DFT results

Formula & Symmetry & Theory & Remark & Result \\
\hline
intermetallic Cr$_{3}$Mn$_{4}$ & I4/mmm, tetragonal & r2SCAN+rVV10 & doubtful: it includes the strain energy of another functional's geometry & formation energy from the elements 0.39 eV atom⁻¹ \\
ordered Ca$_{2}$AlGeAs$_{0.5}$P$_{0.5}$ & Pm, monoclinic & mTASK & - & direction-averaged hole mass m$_{h}$ (harmonic mean) 0.282 m_0 \\
W$_{5}$Se$_{2}$ (tungsten selenide) & I4/mmm, tetragonal & rev-vdW-DF2 & - & DOS near E$_{F}$ (about ±0.2 eV) 0.525 states/eV per atom \\
CsCl-type TiRu & - & WC & - & DOS near E$_{F}$ (about ±0.2 eV) 0.264 states/eV per atom; average Fermi velocity 6.883 10⁵ m/s \\